DFT results

r2SCAN ΔSCF on r2SCAN+rVV10 geometries gives an N atom (bonded to 3 F, and to Zr of the surface) of intact adsorbed NF3 on hydroxylated monoclinic ZrO2 (-111) facet with 4.5 μ-OH groups per nm² (adsorption density 0.75 nm⁻²) (remark: not checked against measurements; at best metastable, as a reacted form is lower; functionals disagree widely) a ΔBE_initial(N 1s) vs. N bonded to 3 F in NF3(g) of 0.63 eV.
r2SCAN ΔSCF on r2SCAN+rVV10 geometries gives an N atom (in C6H18N3Ti; bonded to 2 C and Ti; one of 2 alike) of the adsorbed product of the step Ti(NMe2)4 → Ti(NMe2)3* + NMe2* on clean (110) surface of GaAs (adsorption density 0.74 nm⁻²) (remark: not checked against measurements; the product may have lower forms) an initial-state part of the N 1s shift (relative to N bonded to 2 C and Ti in gaseous Ti(NMe2)4) of 2.19 eV.
PBEsol ΔSCF on HSE06 geometries gives an N atom (bonded to 4 Ga at 1.89 to 2.01 Å; 2.8 Å from the defect's centre; 1.4 Å into the GaN from the interface at the Ga face (0001) of GaN) at an O vacancy with added F (charge 0; spin moment 1 μB; 1.0 Å into the amorphous SiO2 from the interface at the Ga face (0001) of GaN) in a stack of SiO2 on the polar faces of GaN (remark: atoms' shifts narrowly missed their lab check; one small model of the interface) an initial-state contribution to the N 1s core-level shift relative to the same atom without the defect of 0.35 eV and a final-state (screening) contribution to the N 1s binding energy shift relative to the same atom in the defect-free structure of -0.16 eV.